compound	space group	case	method	remark	result
4H-carborundum	-	F-Sc pair (F_C–Sc_Si), 4H polytype, charge -1, spin 1/2, on the hexagonal site of Si and the quasi-cubic site of C, about Cs symmetry, nucleus: C with 4 Si at 1.88 to 1.94 Å, 3.46 Å from the atom with the most spin, mean of 2 alike	HSE06 hybrid DFT	-	A_iso(¹³C) 41.7 MHz; dipolar ¹³C hyperfine coupling constant T (A∥ = a_iso + 2T) 3.49 MHz; site spin magnetisation (Voronoi-cell integration) 0.047 electrons; s-projected spin magnetization within the atom's PAW sphere 0.006 electrons; site-projected net spin of p character (PAW sphere) 0.017 electrons
carbon (C)	No. 227	Mg-O pair (Mg_C–O_C), charge 0, spin 1, about Cs symmetry, nucleus: C with 4 C at 1.53 to 1.55 Å, 6.61 Å from the atom with the most spin	r²SCAN on HSE06 geometries	the ground state is unsure; in a test radical the isotropic part was over 25% off the all-electron value	A_iso(¹³C) 12.9 MHz; dipolar ¹³C hyperfine coupling constant T (A∥ = a_iso + 2T) 2.21 MHz